Compound  Space group  System  Theory  Remark  Result
gas-phase reaction SiHMe3 → SiMe2 + CH4  -  -  transition-state theory on ωB97M(2)//PBE0-D3(BJ)  not checked against measurements  log10 of the high-pressure-limit rate constant in s⁻¹ at 200 °C -22.0; log10 of the high-pressure-limit rate constant in s⁻¹ at 300 °C -15.8; log10 of the high-pressure-limit rate constant in s⁻¹ at 400 °C -11.4
Hf3As2  Pnma  r2SCAN structure, axes b < c < a  hybrid DFT (HSE06)  -  ballistic conductance per unit area across the (001) plane 0.237 ×10¹⁵ S/m²; ballistic conductance per unit area across the (100) plane 0.208 ×10¹⁵ S/m²; ballistic conductance per unit area across the (010) plane 0.211 ×10¹⁵ S/m²; ballistic conductance per unit area across the (110) plane 0.212 ×10¹⁵ S/m²; ballistic conductance per unit area across the (101) plane 0.222 ×10¹⁵ S/m²; ballistic conductance per unit area across the (011) plane 0.219 ×10¹⁵ S/m²
wurtzite GaN with 33.3% La on the cation sublattice  -  (0001) epitaxial film, +3% biaxial strain, alloy modeled by one Ga₃₂La₁₆N₄₈ SQS  DFT (r2SCAN)  not checked against measurements  electromechanical coupling coefficient k_t² 3.1 %
SiCl₃ adsorbate on a Si/Ti-terminated (131) slab of C54-type TiSi₂ (bulk axes a < b < c)  -  -  rev-vdW-DF2  this method missed its lab check; some starts fell apart, so it may be short-lived  formation energy relative to HCl(g), SiH₄(g) and H₂(g) -4.48 eV
AlCl + AsH₃ dissociation channel of the isolated AlCl(AsH₃) molecule  -  -  B2GP-PLYP-D3(BJ)//ωB97X-D3(BJ)  not checked against measurements  bond cleavage energy at 0 K 0.11 eV
AlMe2Cl adsorbed on bare tetragonal W2N(001), of the β-Mo2N type  -  molecularly adsorbed at 0.68 per nm²  rev-vdW-DF2  the same calculation in r2SCAN+rVV10 missed its lab check; the surface is metastable, as it has a lower form  adsorption energy relative to half a free dimethylaluminum chloride molecule, [AlMe2Cl]2 -2.13 eV
InGaZnO₄ (IGZO)  P2/m  S incorporated on the O sublattice (SO), with an ordered cation distribution, O site with local environment 2 Ga + 2 Zn, mean neighbour distance 1.99 Å, net spin moment 1 μB when the charge is +3 and 0 μB when it is +2, in a metastable geometry when it is +3  DFT (r2SCAN)  one charge is never the lowest (negative U); an unsure charge correction; one charge would lose its carrier to a band; such barriers missed their lab check, and real ones can be far lower  ΔE_b for electron capture, q = +3 (classical, from potential energy curves along the configuration coordinate) 1.14 eV; classical h⁺ capture barrier (CCD curve crossing, q_initial = +2) 0.57 eV
interstitial oxygen in amorphous indium gallium zinc oxide (In:Ga:Zn = 1:3:2)  -  at a site where it rests at charge 0 as a peroxide ion, with O bonded to Zn at 2.06 Å, In at 2.16 Å, Zn at 2.17 Å, and O bonded to Zn at 1.94 Å, Zn at 1.99 Å  DD-PBE0  a learned potential made the glass; not checked against measurements, and a related check on crystals missed; a single hole may be bound too weakly; one site in one model  effective correlation energy U_eff -0.39 eV